Calculated properties

Q: What does rigid-ion Morse (force field) give for Zr2SrBaO6 (Fm-3m) (remark: doubtful)?
A: The relative energy E_rel (reference: Amm2 ordering) is 1.759 meV/atom.